DFT results

formula; symmetry; system; functional; E_vac − E_VBM [eV]
hexagonal SiSn (0001) surface; P-6m2, hexagonal; 7.0-Å-thick slab passivated with hydrogen; PBEsol; 4.49